{"formula": "Cu3Ag3Sn2", "sg": "Pmm2", "case": "1 + 1 superlattice", "xc": "DFT-r2SCAN", "density [g/cm³]": 9.414, "mean distance to the nearest neighbour [Å]": 2.757, "lattice constant a [Å]": 4.507, "lattice constant b [Å]": 5.884, "lattice constant c [Å]": 4.999, "mean distance from Cu to its 12 nearest neighbours [Å]": 2.850}
{"formula": "monoclinic ScInNb2O8", "sg": "P21, no. 4", "case": "2 + 2 superlattice", "xc": "DFT-HSE06", "density [g/cm³]": 5.531, "mean distance to the nearest neighbour [Å]": 1.972, "lattice constant a [Å]": 5.786, "lattice constant b [Å]": 4.755, "lattice constant c [Å]": 10.34, "β of the conventional cell [°]": 90.04}
{"formula": "BiInAsP", "sg": "R3m", "case": "1 + 1 superlattice", "xc": "DFT-PBEsol", "density [g/cm³]": 7.607, "mean distance to the nearest neighbour [Å]": 2.791, "lattice constant a [Å]": 3.943, "lattice constant c [Å]": 20.90, "mean distance from As to its 6 nearest neighbours [Å]": 2.922, "mean distance from P to its 6 nearest neighbours [Å]": 2.821}
{"formula": "orthorhombic Sr2Mg4CuAu", "sg": "Amm2, no. 38", "case": "1 + 1 superlattice", "xc": "DFT-r2SCAN", "density [g/cm³]": 4.300, "mean distance to the nearest neighbour [Å]": 2.894, "lattice constant a [Å]": 8.295, "lattice constant b [Å]": 4.373, "lattice constant c [Å]": 11.35, "mean distance from Au to its 9 nearest neighbours [Å]": 2.972}
{"formula": "InSn", "sg": "P-6m2", "case": "1 + 1 superlattice", "xc": "DFT-r2SCAN", "density [g/cm³]": 7.261, "mean distance from In to its 12 nearest neighbours [Å]": 3.356, "mean distance from Sn to its 12 nearest neighbours [Å]": 3.356}
{"formula": "orthorhombic MgAlGaSe4", "sg": "P222, no. 16", "case": "1 + 1 superlattice", "xc": "DFT-HSE06", "density [g/cm³]": 4.091, "mean distance to the nearest neighbour [Å]": 2.433, "lattice constant a [Å]": 5.457, "lattice constant b [Å]": 5.477, "lattice constant c [Å]": 5.933, "mean distance from Al to its 4 nearest neighbours [Å]": 2.407}
{"formula": "BaSrTi2O6", "sg": "Pmm2", "case": "2 + 2 superlattice", "xc": "DFT-PBEsol", "density [g/cm³]": 5.651, "mean distance to the nearest neighbour [Å]": 2.068, "lattice constant a [Å]": 3.926, "lattice constant b [Å]": 5.584, "lattice constant c [Å]": 11.17, "mean distance from Ba to its 12 nearest neighbours [Å]": 2.806}
{"formula": "monoclinic RhPtAg", "sg": "P2/c, no. 13", "case": "2 + 2 superlattice", "xc": "DFT-r2SCAN", "density [g/cm³]": 14.69, "mean distance to the nearest neighbour [Å]": 2.704, "lattice constant a [Å]": 6.975, "lattice constant b [Å]": 5.511, "lattice constant c [Å]": 4.775, "β of the conventional cell [°]": 90.03}